Calculated properties

[DFT-PBEsol] Cd1 P4 S1 Tl4 (space group No. 160): softest optical mode frequency at q = 0 (negative if unstable) = 24.94 1/cm
[r²SCAN+D3(BJ)] Hg2 O1 Te1 (space group No. 122): volume per atom = 25 Å^3/atom
[DFT-PBEsol] ScZr2Al (space group I4/mmm): resistivity ρ at 300 K = 36 μΩ-cm
[DFT (LDA)] C2 Ge1 Si7 (space group No. 44): average DOS within approximately ±0.2 eV of the Fermi level = 0.069 states/eV per atom
[DFT (LDA)] T′-La2CuO4 (space group I4/mmm), +3% biaxial strain in the (110) plane, other dimensions held: calculated band gap Eg = 0.0 eV
[DFT-HSE06] Mg1 Pb5 S1 Se5 (space group No. 10), +3% biaxial strain in the (001) plane: calculated smallest direct gap = 0.855 eV, ΔE vs. the undeformed cell = 10.98 meV per atom, mean in-plane stress σ∥ (positive = tensile) = 2.061 GPa
[DFT (LDA)] Ag2SnSb (space group Fm-3m): enthalpy of formation = 0.1 eV/atom
[DFT-PBEsol] Cr1 O8 Sn2 Ti1 (space group No. 71) (remark: doubtful: the cell and its end members may not have kept one structure): ΔH_mix relative to CrSnO4 (Cmmm) and TiSnO4 (Cmmm) = 19.98 meV per atom
[BEEF-vdW] Al2 C1 O1 (space group No. 166): volume per atom = 10 Å^3/atom
[r²SCAN+D3(BJ)] Ca2 In2 S5 (space group No. 164), -1.6% biaxial strain in the (0001) plane (remark: without LO-TO splitting): highest phonon wavenumber at q = 0 (without LO–TO splitting) = 430 1/cm
[PET-OMat-S (machine-learned potential)] Co1 Ge4 Hf2 Ti1 V4 (space group No. 38): softest optical mode frequency at q = 0 (negative if unstable) = 63.44 1/cm
[r²SCAN+rVV10] As2S2Te (space group R3m): hole effective mass mh* harmonically averaged over directions = 0.410 m0
[OFR2] Al1 Co1 Hf1 Ru1 (space group No. 216): volume per atom = 14 Å^3/atom
[HSE06+BSE] Br2 F4 Ge1 Rb2 (space group No. 139): binding energy of the lowest zero-momentum exciton = 2.166 eV, spectral position of the lowest-energy bright exciton = 4.075 eV, BSE refractive index at 589 nm = 1.671
[DFT-r2SCAN] Ga1 H4 Rb1 (space group No. 216): calculated band gap Eg = 5.2 eV
[DFT-PBEsol] VHfTaC3 (space group Imm2): softest optical mode frequency at q = 0 (negative if unstable) = 147.6 1/cm
[r²SCAN-L] Bi1 Mo1 N3 (space group No. 26): volume per atom = 14 Å^3/atom
[rigid-ion Morse (force field)] Ba4 Ge3 O10 (space group No. 139), -1.5% uniaxial strain along [110]: softest optical mode frequency at q = 0 (negative if unstable) = 61.49 1/cm
[DFT-r2SCAN] Lu1 N4 Sc3 (space group No. 215): volume per atom = 15 Å^3/atom
[PET-MAD-S 1.6 (machine-learned potential)] Cs4 Li4 S1 Te3 (space group No. 107): Voigt–Reuss–Hill shear modulus = 10.42 GPa, Young's modulus (Voigt–Reuss–Hill average) = 25.59 GPa, elastic tensor component C11 = 38.84 GPa, elastic tensor component C12 = 0.18 GPa, elastic tensor component C13 = 9.54 GPa, elastic tensor component C33 = 25.33 GPa
[BEEF-vdW] C1 Ge5 Pb1 Si1 (space group No. 25) (remark: doubtful: it includes the strain energy of another functional's geometry): enthalpy of formation = 0.4 eV/atom
[DFT-r2SCAN] Mo3 Nb4 Pt1 (space group No. 47): calculated band gap Eg = 0.0 eV
[DFT-r2SCAN] As4 Hf3 Y4 Zr1 (space group No. 12): enthalpy of formation = -1.1 eV/atom
[HSE12s+SOC] Hf2 In1 N1 (space group No. 160): average DOS within approximately ±0.2 eV of the Fermi level = 0.321 states/eV per atom, average vF = 5.297 10⁵ m/s
[TASK] In2 Mg1 Se2 Te2 (space group No. 5) (remark: doubtful): hole effective mass mh* harmonically averaged over directions = 0.401 m0
[r²SCAN+SOC] Ac1 K2 La1 Se4 (space group No. 10): volume per atom = 34 Å^3/atom
[SevenNet-l3i5 (machine-learned potential)] Hf1 Mn4 Zr1 (space group No. 216): softest optical mode frequency at q = 0 (negative if unstable) = 120.7 1/cm
[DFT-PBEsol] F6 Sn1 Zn1 (space group No. 225) (remark: without LO-TO splitting): highest phonon wavenumber at q = 0 (without LO–TO splitting) = 632 1/cm
[OFR2] La2 Mg2 Pd1 (space group No. 139), on the lattice of Mg2Sc2Pd (remark: doubtful): average DOS within approximately ±0.2 eV of the Fermi level = 0.821 states/eV per atom
[PET-MAD-S 1.6 (machine-learned potential)] Cs3RbAu2P2 (space group Pm) (remark: without LO-TO splitting): highest phonon wavenumber at q = 0 (without LO–TO splitting) = 278 1/cm
[DFT-PBEsol] Ag2 Al1 Ga1 S4 (space group No. 82): elastic tensor component C13 = 63.94 GPa, elastic tensor component C33 = 86.91 GPa, elastic tensor component C44 = 26.11 GPa, Poisson's ratio νH in the Hill approximation = 0.367, vL (polycrystal) = 4.821 km s⁻¹, vt (polycrystal) = 2.208 km s⁻¹
[DFT-PBEsol] As3 Cd2 Cs4 Mg2 P1 (space group No. 42): enthalpy of formation = -0.6 eV/atom